DFT results

## monoclinic Co5B2 in #15
PBEsol results
longitudinal speed of sound in a polycrystal: 6.929 km/s
transverse speed of sound in a polycrystal: 3.427 km/s
elastic Debye temperature: 553.1 K

## cubic Y3Cr5O12 in #230
SevenNet-0 (machine-learned potential) results
longitudinal speed of sound in a polycrystal: 6.200 km/s
transverse speed of sound in a polycrystal: 2.894 km/s
elastic Debye temperature: 421.7 K

## cubic LiHfIrSn in #216
PET-OMat-S (machine-learned potential) results
longitudinal speed of sound in a polycrystal: 4.449 km/s
transverse speed of sound in a polycrystal: 2.450 km/s
elastic Debye temperature: 317.2 K

## cubic MgMnRhPt in #216
MACE-MPA-0 (machine-learned potential) results
longitudinal speed of sound in a polycrystal: 4.602 km/s
transverse speed of sound in a polycrystal: 2.197 km/s
elastic Debye temperature: 299.2 K

## cubic CoTiF6 in #225, on the lattice of MnTiF6
MACE-MPA-0 (machine-learned potential) results
longitudinal speed of sound in a polycrystal: 5.538 km/s
transverse speed of sound in a polycrystal: 2.813 km/s
elastic Debye temperature: 369.9 K

## cubic PbCa3O4 in #221
SevenNet-l3i5 (machine-learned potential) results
longitudinal speed of sound in a polycrystal: 5.537 km/s
transverse speed of sound in a polycrystal: 3.147 km/s
elastic Debye temperature: 421.0 K

## Co3Pd in Pmmn
PBEsol results
longitudinal speed of sound in a polycrystal: 5.953 km/s
transverse speed of sound in a polycrystal: 3.140 km/s
elastic Debye temperature: 462.2 K

## Ni in Fm-3m
PET-OMat-S (machine-learned potential) results
longitudinal speed of sound in a polycrystal: 6.045 km/s
transverse speed of sound in a polycrystal: 3.207 km/s
elastic Debye temperature: 483.2 K
experiment: longitudinal speed of sound = 5600 m/s (298 K), transverse speed of sound = 3 km/s (approximate), Debye temperature = 440 K (calorimetric, fit at T near theta/2)

## hexagonal MnPtGe in #194
r2SCAN results
longitudinal speed of sound in a polycrystal: 3.865 km/s
transverse speed of sound in a polycrystal: 1.692 km/s
elastic Debye temperature: 227.8 K

## cubic TiNb15 in #221
PET-OMAD-S (machine-learned potential) results
longitudinal speed of sound in a polycrystal: 4.453 km/s
transverse speed of sound in a polycrystal: 1.529 km/s
elastic Debye temperature: 199.5 K

## cubic TaMnCoAl in #216
PET-OMat-S+D3(BJ) (machine-learned potential) results
longitudinal speed of sound in a polycrystal: 6.191 km/s
transverse speed of sound in a polycrystal: 3.596 km/s
elastic Debye temperature: 509.2 K

## cubic Ti6Ga2O in #225
PBEsol results
longitudinal speed of sound in a polycrystal: 6.286 km/s
transverse speed of sound in a polycrystal: 3.162 km/s
elastic Debye temperature: 434.2 K

## cubic La6C2InSb in #225
MACE-MPA-0 (machine-learned potential) results
longitudinal speed of sound in a polycrystal: 3.712 km/s
transverse speed of sound in a polycrystal: 2.014 km/s
elastic Debye temperature: 222.1 K

## cubic LaAg3O4 in #223
SevenNet-0 (machine-learned potential) results
longitudinal speed of sound in a polycrystal: 4.542 km/s
transverse speed of sound in a polycrystal: 1.972 km/s
elastic Debye temperature: 271.5 K

## cubic TaNi7 in #225
EAM (force field) results
longitudinal speed of sound in a polycrystal: 5.434 km/s
transverse speed of sound in a polycrystal: 2.889 km/s
elastic Debye temperature: 426.4 K

## cubic RbKZnTe in #216, on the lattice of RbKHgTe
PET-MAD-S 1.6 (machine-learned potential) results
longitudinal speed of sound in a polycrystal: 2.731 km/s
transverse speed of sound in a polycrystal: 1.534 km/s
elastic Debye temperature: 151.4 K

## PdSi in Pm-3m
PBEsol results
longitudinal speed of sound in a polycrystal: 5.133 km/s
transverse speed of sound in a polycrystal: 1.920 km/s
elastic Debye temperature: 270.2 K

## cubic Sc3BiN in #221
PET-OMat-S (machine-learned potential) results
longitudinal speed of sound in a polycrystal: 4.649 km/s
transverse speed of sound in a polycrystal: 2.360 km/s
elastic Debye temperature: 298.8 K

## cubic Pt7Al in #225
GFN1-xTB (tight binding) results
longitudinal speed of sound in a polycrystal: 3.419 km/s
transverse speed of sound in a polycrystal: 0.882 km/s
elastic Debye temperature: 118.3 K

## cubic TaFe4Zn in #216
HSE06 results
remark: doubtful
longitudinal speed of sound in a polycrystal: 4.386 km/s
transverse speed of sound in a polycrystal: 2.061 km/s
elastic Debye temperature: 286.9 K

## Fe3Co2PtNi2 in Fmmm
PBEsol results
longitudinal speed of sound in a polycrystal: 5.823 km/s
transverse speed of sound in a polycrystal: 3.134 km/s
elastic Debye temperature: 462.4 K

## cubic LaGa2 in #227
SevenNet-l3i5 (machine-learned potential) results
longitudinal speed of sound in a polycrystal: 3.174 km/s
transverse speed of sound in a polycrystal: 1.147 km/s
elastic Debye temperature: 137.6 K

## cubic VRu7 in #225
PBEsol results
longitudinal speed of sound in a polycrystal: 6.900 km/s
transverse speed of sound in a polycrystal: 3.884 km/s
elastic Debye temperature: 542.6 K

## VMnFeSn in F-43m
MACE-MPA-0 (machine-learned potential) results
longitudinal speed of sound in a polycrystal: 5.131 km/s
transverse speed of sound in a polycrystal: 2.564 km/s
elastic Debye temperature: 358.7 K

## Ti3SiC in Pm-3m
SevenNet-l3i5 (machine-learned potential) results
longitudinal speed of sound in a polycrystal: 7.629 km/s
transverse speed of sound in a polycrystal: 4.090 km/s
elastic Debye temperature: 564.5 K

## tetragonal AlNb2Mo in #123
r2SCAN results
longitudinal speed of sound in a polycrystal: 6.054 km/s
transverse speed of sound in a polycrystal: 3.091 km/s
elastic Debye temperature: 402.4 K

## Be3HgSe4 in P-43m
GFN1-xTB (tight binding) results
longitudinal speed of sound in a polycrystal: 4.846 km/s
transverse speed of sound in a polycrystal: 2.856 km/s
elastic Debye temperature: 351.3 K

## cubic Hf8V3CrIr4 in #221
PET-OMat-S (machine-learned potential) results
longitudinal speed of sound in a polycrystal: 4.231 km/s
transverse speed of sound in a polycrystal: 2.132 km/s
elastic Debye temperature: 275.6 K

## La3Cu4Ga4 in I-43m
PET-OMat-S (machine-learned potential) results
longitudinal speed of sound in a polycrystal: 3.986 km/s
transverse speed of sound in a polycrystal: 1.999 km/s
elastic Debye temperature: 244.4 K

## rhombohedral Ca3Ni7SiGe in #166, R-3m order with 100% unlike pairs
PBEsol results
longitudinal speed of sound in a polycrystal: 5.529 km/s
transverse speed of sound in a polycrystal: 3.026 km/s
elastic Debye temperature: 411.5 K

## Y3FeIn in Pm-3m
PET-OMat-S (machine-learned potential) results
longitudinal speed of sound in a polycrystal: 3.661 km/s
transverse speed of sound in a polycrystal: 1.750 km/s
elastic Debye temperature: 194.7 K

## cubic La3CdO in #221
MACE-MPA-0 (machine-learned potential) results
longitudinal speed of sound in a polycrystal: 3.750 km/s
transverse speed of sound in a polycrystal: 2.025 km/s
elastic Debye temperature: 227.7 K